Simulation summary

a collision-limit estimate on r2SCAN-D4//PBE0-D3(BJ) gives the gas-phase reaction MgCpH → MgCp + H (remark: not checked against measurements) an upper bound on log10(k∞/s⁻¹) at 200 °C of -15.2, an upper bound on log10(k∞/s⁻¹) at 300 °C of -9.7 and an upper bound on log10(k∞/s⁻¹) at 400 °C of -5.8.
a collision-limit estimate on CCSD(T)//PBE0-D3(BJ) gives the gas-phase reaction ZrCl(OH)3 → ZrCl(OH)2 + OH (remark: not checked against measurements) an upper bound on log10(k∞/s⁻¹) at 200 °C of -40.1, an upper bound on log10(k∞/s⁻¹) at 300 °C of -30.2 and an upper bound on log10(k∞/s⁻¹) at 400 °C of -23.2.
a collision-limit estimate on ωB97M(2)//PBE0-D3(BJ) predicts that the gas-phase reaction Ge(iBu)4 → Ge(iBu)3 + iBu (remark: not checked against measurements) has an upper bound on log10(k∞/s⁻¹) at 200 °C of -14.5, an upper bound on log10(k∞/s⁻¹) at 300 °C of -8.1 and an upper bound on log10(k∞/s⁻¹) at 400 °C of -3.5.
a collision-limit estimate on ωB97M-V//PBE0-D3(BJ) gives the gas-phase reaction MoF5(OtBu) → MoF5 + OtBu (remark: not checked against measurements; unsure, as CCSD(T) disagrees) an upper bound on log10(k∞/s⁻¹) at 200 °C of -9.2, an upper bound on log10(k∞/s⁻¹) at 300 °C of -4.2 and an upper bound on log10(k∞/s⁻¹) at 400 °C of -0.7.
a collision-limit estimate on r2SCAN-D4//PBE0-D3(BJ) predicts that the gas-phase reaction CoCp(CO)(py) → CoCp(py) + CO (py: pyridine) (remark: not checked against measurements; a ground state's spin is unsure) has an upper bound on log10(k∞/s⁻¹) at 200 °C of 2.0, an upper bound on log10(k∞/s⁻¹) at 300 °C of 4.7 and an upper bound on log10(k∞/s⁻¹) at 400 °C of 6.5.
a collision-limit estimate on CCSD(T)//PBE0-D3(BJ) gives the gas-phase reaction MnCp(CO)2(OH2) → MnCp(CO)2 + H2O (remark: not checked against measurements; a ground state's spin is unsure; a large T1 diagnostic) an upper bound on log10(k∞/s⁻¹) at 200 °C of 9.6, an upper bound on log10(k∞/s⁻¹) at 300 °C of 11.1 and an upper bound on log10(k∞/s⁻¹) at 400 °C of 12.2.
a collision-limit estimate on r2SCAN-D4//PBE0-D3(BJ) gives the gas-phase reaction PtF5 → PtF4 + F (remark: not checked against measurements; spin-orbit coupling is treated only roughly) an upper bound on log10(k∞/s⁻¹) at 200 °C of -0.2, an upper bound on log10(k∞/s⁻¹) at 300 °C of 2.8 and an upper bound on log10(k∞/s⁻¹) at 400 °C of 4.8.
a collision-limit estimate on ωB97M-V//PBE0-D3(BJ) predicts that the gas-phase reaction CoBr → Co + Br (remark: not checked against measurements) has an upper bound on log10(k∞/s⁻¹) at 200 °C of -17.0, an upper bound on log10(k∞/s⁻¹) at 300 °C of -11.4 and an upper bound on log10(k∞/s⁻¹) at 400 °C of -7.5.
a collision-limit estimate on PBE0-D3(BJ) predicts that the gas-phase reaction Zr(NMe2)3(OMe) → Zr(NMe2)2(OMe) + NMe2 (remark: not checked against measurements) has an upper bound on log10(k∞/s⁻¹) at 200 °C of -18.6, an upper bound on log10(k∞/s⁻¹) at 300 °C of -11.9 and an upper bound on log10(k∞/s⁻¹) at 400 °C of -7.1.
a collision-limit estimate on PBE0-D3(BJ) gives the gas-phase reaction BH3(PH3) → BH3 + PH3 (remark: not checked against measurements) an upper bound on log10(k∞/s⁻¹) at 200 °C of 4.3, an upper bound on log10(k∞/s⁻¹) at 300 °C of 6.5 and an upper bound on log10(k∞/s⁻¹) at 400 °C of 8.0.
a collision-limit estimate on CCSD(T)//PBE0-D3(BJ) predicts that the gas-phase reaction AlH3(PMe3) → AlH3 + PMe3 (remark: not checked against measurements) has an upper bound on log10(k∞/s⁻¹) at 200 °C of 5.4, an upper bound on log10(k∞/s⁻¹) at 300 °C of 7.4 and an upper bound on log10(k∞/s⁻¹) at 400 °C of 8.8.
a collision-limit estimate on ωB97M-V//PBE0-D3(BJ) predicts that the gas-phase reaction WO2F2 → WO2F + F (remark: not checked against measurements) has an upper bound on log10(k∞/s⁻¹) at 200 °C of -45.7, an upper bound on log10(k∞/s⁻¹) at 300 °C of -34.6 and an upper bound on log10(k∞/s⁻¹) at 400 °C of -26.9.
a collision-limit estimate on CCSD(T)//PBE0-D3(BJ) predicts that the gas-phase reaction MoO2Cl2 → MoO2Cl + Cl (remark: not checked against measurements) has an upper bound on log10(k∞/s⁻¹) at 200 °C of -26.8, an upper bound on log10(k∞/s⁻¹) at 300 °C of -19.1 and an upper bound on log10(k∞/s⁻¹) at 400 °C of -13.7.
a collision-limit estimate on ωB97M-V//PBE0-D3(BJ) predicts that the gas-phase reaction Ge(hfac)2 → Ge(hfac) + hfac (hfac: hexafluoroacetylacetonato) (remark: not checked against measurements) has an upper bound on log10(k∞/s⁻¹) at 200 °C of -14.8, an upper bound on log10(k∞/s⁻¹) at 300 °C of -8.5 and an upper bound on log10(k∞/s⁻¹) at 400 °C of -4.1.
a collision-limit estimate on ωB97M(2)//PBE0-D3(BJ) gives the gas-phase reaction [SiMe2]2 → 2 SiMe2 (remark: not checked against measurements) an upper bound on log10(k∞/s⁻¹) at 200 °C of -4.2, an upper bound on log10(k∞/s⁻¹) at 300 °C of -0.1 and an upper bound on log10(k∞/s⁻¹) at 400 °C of 2.8.
a collision-limit estimate on ωB97M(2)//PBE0-D3(BJ) predicts that the gas-phase reaction Cd(OH) → Cd + OH (remark: not checked against measurements) has an upper bound on log10(k∞/s⁻¹) at 200 °C of -0.9, an upper bound on log10(k∞/s⁻¹) at 300 °C of 1.8 and an upper bound on log10(k∞/s⁻¹) at 400 °C of 3.7.
a collision-limit estimate on ωB97M-V//PBE0-D3(BJ) predicts that the gas-phase reaction IrCl3 → IrCl2 + Cl (remark: not checked against measurements; spin-orbit coupling is treated only roughly) has an upper bound on log10(k∞/s⁻¹) at 200 °C of -10.0, an upper bound on log10(k∞/s⁻¹) at 300 °C of -5.6 and an upper bound on log10(k∞/s⁻¹) at 400 °C of -2.6.
a collision-limit estimate on r2SCAN-D4//PBE0-D3(BJ) predicts that the gas-phase reaction GaMe2(NEt2) → GaMe2 + NEt2 (remark: not checked against measurements) has an upper bound on log10(k∞/s⁻¹) at 200 °C of -13.9, an upper bound on log10(k∞/s⁻¹) at 300 °C of -8.0 and an upper bound on log10(k∞/s⁻¹) at 400 °C of -3.9.
a collision-limit estimate on PBE0-D3(BJ) gives the gas-phase reaction B(NMe2)2(OH) → B(NMe2)(OH) + NMe2 (remark: not checked against measurements) an upper bound on log10(k∞/s⁻¹) at 200 °C of -28.2, an upper bound on log10(k∞/s⁻¹) at 300 °C of -19.8 and an upper bound on log10(k∞/s⁻¹) at 400 °C of -13.9.
a collision-limit estimate on ωB97M-V//PBE0-D3(BJ) gives the gas-phase reaction BiMeCl2 → BiCl2 + Me (remark: not checked against measurements) an upper bound on log10(k∞/s⁻¹) at 200 °C of -5.2, an upper bound on log10(k∞/s⁻¹) at 300 °C of -1.2 and an upper bound on log10(k∞/s⁻¹) at 400 °C of 1.6.
a collision-limit estimate on ωB97M(2)//PBE0-D3(BJ) gives the gas-phase reaction Zr(NMe2)(OH)3 → Zr(NMe2)(OH)2 + OH (remark: not checked against measurements) an upper bound on log10(k∞/s⁻¹) at 200 °C of -40.1, an upper bound on log10(k∞/s⁻¹) at 300 °C of -30.2 and an upper bound on log10(k∞/s⁻¹) at 400 °C of -23.3.
a collision-limit estimate on ωB97M-V//PBE0-D3(BJ) predicts that the gas-phase reaction AuMe3(PMe3) → AuMe3 + PMe3 (remark: not checked against measurements) has an upper bound on log10(k∞/s⁻¹) at 200 °C of -0.3, an upper bound on log10(k∞/s⁻¹) at 300 °C of 3.0 and an upper bound on log10(k∞/s⁻¹) at 400 °C of 5.3.
a collision-limit estimate on ωB97M(2)//PBE0-D3(BJ) predicts that the gas-phase reaction GaCl2(OSiMe3) → GaCl2 + OSiMe3 (remark: not checked against measurements) has an upper bound on log10(k∞/s⁻¹) at 200 °C of -29.0, an upper bound on log10(k∞/s⁻¹) at 300 °C of -20.5 and an upper bound on log10(k∞/s⁻¹) at 400 °C of -14.5.
a collision-limit estimate on r2SCAN-D4//PBE0-D3(BJ) predicts that the gas-phase reaction Ni(CO)3(OH2) → Ni(CO)3 + H2O (remark: not checked against measurements; at the collision or kT/h limit) has an upper bound on log10(k∞/s⁻¹) at 400 °C of 13.1.